Computed values

1. Sb2CrS6 (P-1), substitutional Se on the S site (next to 1 Cr and 2 Sb), 1 in 24: LDA (remark: doubtful: the average over energy may be far from the value at the Fermi level itself, and can even change the other way) spin polarisation near the Fermi level -0.76 %
2. (101) Zr4NiCu surface (P4/mcc), 8.0 Å film: HSE06 computed band gap 0.0 eV